Crystal  Symmetry  Functional  Bulk modulus [GPa]
HfBi  Cmcm  r2SCAN+rVV10  98